Calculated properties

Compound	Symmetry	Functional	Result
SrCu4SbP2	P4/mmm	r2SCAN	unscreened plasma energy of free electrons 4.47 eV; least unscreened plasma energy over polarisations 3.76 eV; lowest plasmon 15.11 eV; plasmonic quality −ε1/ε2 at 633 nm 0.19; sunlight absorbed by an opaque piece 47 %; daylight through a 10 nm film 53 %
ordered EuGe0.75Si0.25	Pmm2	r2SCAN	electrons per atom (filled shells, Eu 5d) 1.6; band centre from the Fermi level (filled shells, Eu 5d) -2.39 eV; electrons per atom (filled shells, Eu 4f) 6.8; band centre from the Fermi level (filled shells, Eu 4f) -0.33 eV; electrons per atom (filled shells, Ge 4s) 1.3; band centre from the Fermi level (filled shells, Ge 4s) -8.36 eV
Na3Pb2US6	C2/m	r2SCAN	net magnetic moment 0.00 μB/atom
C16H10AuN6NaS6	P21/c	HSE06	calculated least direct gap 2.17 eV; calculated band gap with spin-orbit coupling 2.16 eV; calculated least direct gap with spin-orbit coupling 2.16 eV
Sr6Ag16N	Im-3m	r2SCAN	colour CIELAB (L*) 85; colour CIELAB (a*) 0.00; colour CIELAB (b*) 4; colour CIELAB (C*) 4
GdY2SbO7	Cmcm	r2SCAN	electron density of states mass 0.60 m_e; effective density of conduction states at 300 K 1.2e+19 per cm³; distance to the next conduction band of its spin 0.61 eV; hole mass 1.7 m_e; hole density of states mass 2.0 m_e; effective density of valence states at 300 K 6.9e+19 per cm³
La6As2PS3	C2/m	r2SCAN+rVV10	states at the Fermi level 0.36 per eV per atom
BaNi5Sb2	Immm	r2SCAN	plasma frequency 2.98 eV; rms Fermi velocity 2.64 ×10⁵ m/s; resistivity times mean free path 15.9 ×10⁻¹⁶ Ω m²; lowest plasma frequency 2.30 eV; highest plasma frequency 3.79 eV; resistivity times mean free path along best axis 9.66 ×10⁻¹⁶ Ω m²